When H₂S adsorbed on the bare a-Al₂O₃ surface (a = amorphous) (adsorbed without dissociation, 0.90/nm²) is calculated with rev-vdW-DF2//r2SCAN+rVV10 (remark: not checked against measurements; one small patch, and a learned potential made the glass; at best metastable, as a reacted form is lower in r2SCAN+rVV10), the E_slab+ads − E_slab − E_ads,free is -0.81 eV. We ran RPBE-D3//r2SCAN+rVV10 on HfCp2Me2 adsorbed on α-cristobalite SiO2(101) with 4.9 single silanols per nm² (adsorbed without dissociation, 0.61/nm²) (remark: the same calculation in r2SCAN+rVV10 missed its lab check) and found that its E_slab+ads − E_slab − E_ads,free is -0.75 eV. We ran ωB97M-V//r2SCAN+rVV10 on SiMe3(NHSiMe3) adsorbed on Si(111), with one H on each top Si atom (coverage 0.87 per nm², intact) (remark: not checked against measurements) and found that its E_slab+ads − E_slab − E_ads,free is -0.51 eV. When atomic hydrogen on clean a-HfO₂ (0.84/nm² coverage) is calculated with RPBE-D3//r2SCAN+rVV10 (remark: not checked against measurements; one small patch, and a learned potential made the glass), the E_slab+ads − E_slab − E_ads,free is -1.50 eV and the energy of adsorption from half an isolated H₂ molecule is 0.79 eV.